We ran MVS on the point defect V_{Ba}⁰ in BaAuAl₂Ge (space group No. 107) (25-atom cell) and found that its mean density of states in a window of roughly ±0.4 eV centred on E_F is 0.293 states/eV per atom. When the point defect Sc_{Ta} (site 2 of 2) in Ta₄NbIr₅ (space group No. 123) (1 in 16) is calculated with SG4, the mean density of states in a window of roughly ±0.4 eV centred on E_F is 0.778 states/eV per atom. When the point defect V_{Zn}⁰ in Nb₂Rh₃Zn (space group No. 123) (24-atom cell) is calculated with MS0, the mean density of states in a window of roughly ±0.4 eV centred on E_F is 0.803 states/eV per atom. When Pd₃Au₇ (space group No. 12) is calculated with WC, the mean density of states in a window of roughly ±0.4 eV centred on E_F is 0.419 states/eV per atom. We ran DFT-LDA on Ta₃VIr₂Co₄ (space group No. 38) and found that its mean density of states in a window of roughly ±0.4 eV centred on E_F is 0.899 states/eV per atom. When Pb substituting for In in Sc3Pd2In3 (space group P-62m) (1 in 9) is calculated with DFT (r2SCAN), the mean density of states in a window of roughly ±0.4 eV centred on E_F is 0.535 states/eV per atom. When ScCoP (space group P31m) is calculated with PBEsol+SOC, the mean density of states in a window of roughly ±0.4 eV centred on E_F is 0.648 states/eV per atom and the largest absolute orbital contribution to an atom's magnetic moment is 0.027 μ_B. We ran SG4 on Ca2RuZn3 (space group R-3m) and found that its mean density of states in a window of roughly ±0.4 eV centred on E_F is 0.511 states/eV per atom. We ran HISS on Ti7WSn2C4P2 (space group Cm) (close pair) and found that its mean density of states in a window of roughly ±0.4 eV centred on E_F is 0.292 states/eV per atom. We ran r2SCAN+SOC on Li substituting for Ga in Ca2Cu3Ga2 (space group C2/m) (1 in 8) and found that its mean density of states in a window of roughly ±0.4 eV centred on E_F is 0.438 states/eV per atom. When the point defect Nᵢ⁰ in Y₂Pt₈P (space group No. 8) (33-atom cell) is calculated with HISS, the mean density of states in a window of roughly ±0.4 eV centred on E_F is 0.319 states/eV per atom. When the point defect Au_{Co} in TaCoNiSi₃ (space group No. 160) (1 in 4) is calculated with DFT-LDA (remark: doubtful: the average over energy may be far from the value at the Fermi level itself, and can even change the other way), the mean density of states in a window of roughly ±0.4 eV centred on E_F is 0.367 states/eV per atom.